Calculated properties

compound & case & method & remark & core-level C 1s binding-energy shift (relative to C bonded to 3 H and Zn in gaseous ZnMe2) [eV] \\
\hline
hydroxyl-covered monoclinic HfO2(-111) with OH densities of 2.3 nm⁻² (terminal) and 2.3 nm⁻² (bridging) & C atom (bonded to 3 H and Zn) of intact adsorbed ZnMe2, coverage = 0.76/nm2 & HSE06 ΔSCF on r2SCAN+rVV10 geometries & not checked against measurements & -1.12 \\